Computed values

[HSE06] Co2HfCSi (space group Cmcm), neutral hafnium-on-cobalt antisite defect (Hf_Co), 30-atom supercell: density of electronic states g(E) within roughly 0.4 eV on either side of the Fermi level = 0.417 states/eV per atom
[r2SCAN] KBaSb (space group F-43m), silicon replacing antimony (Si_Sb), 1 in every 8 substituted: energy of substitution = 3.16 eV